Compound; Space group; System; Theory; Remark; Result
alpha-Al2O3; -; H interstitial neighboring an O interstitial, charge -1, atom: O with 1 H at 0.99 Å, 3 Al at 1.88 to 1.92 Å and 3 O at 2.08 to 2.32 Å, 1.0 Å from the defect; r2SCAN; -; "O Bader charge q (ground state) -1.57 e; Bader charge difference Δq of O (defective minus pristine crystal) 0.10 e"
F-terminated α-cristobalite SiO2(101) (4.9 F/nm²); -; O atom (bonded to O and Si of the surface) of adsorbed atomic O, surface coverage 0.61 nm⁻²; r2SCAN on r2SCAN+rVV10 geometries; a bond of the surface opens; ground-state QTAIM charge of O -0.80 e
HfO2 (amorphous, 6.7 surface OH per nm²); -; "O atom (bonded to H and C, and to Hf of the surface; donating an H bond to O) of intact adsorbed hexafluoroacetylacetone (enol), surface coverage 0.84 nm⁻²"; r2SCAN on r2SCAN+rVV10 geometries; "one small patch, and a learned potential made the glass; at best metastable, as a reacted form is lower; a bond of the surface opens"; "ground-state QTAIM charge of O -1.25 e; Q_Bader of O (final state, incl. core-hole charge) -0.82 e; adsorbate's uptake of Bader electrons in response to core ionisation (overstates the charge transfer) 0.24"
InGaZnO4; P2/m; N on O's site next to a vacancy of O, Ga and Zn ordered in rows, charge -1, on the O site with 2 Ga at 1.88 to 2.15 Å and 2 Zn at 1.97 Å and the O site with 2 Ga at 1.90 Å and 2 Zn at 1.99 to 2.34 Å, atom: O with 2 Ga at 1.85 to 2.29 Å and 2 Zn at 1.93 to 2.03 Å, 2.8 Å from the defect; r2SCAN; -; "O Bader charge q (ground state) -1.32 e; Bader charge difference Δq of O (defective minus pristine crystal) -0.02 e"